Computed values

r2SCAN meta-GGA predicts that W3MoCr4 (P4/mmm, #123) has a calculated band-gap energy (incl. SOC) of 0.00 eV.
r2SCAN meta-GGA gives Mg4Ag3Zn (R-3m, #166) a bulk modulus of 67 GPa.
r2SCAN meta-GGA gives ScFe4Sn (F-43m, #216) a ΔE_f of -0.11 eV atom⁻¹.
r2SCAN meta-GGA gives MgPd6Zn5 (Cmmm, #65) an interband ε_2 at 0.5 eV of 23, an interband ε_2 at 0.75 eV of 17, an interband ε_2 at 1 eV of 15, an interband ε_2 at 1.25 eV of 13, an interband ε_2 at 1.5 eV of 11 and an interband ε_2 at 2 eV of 9.8.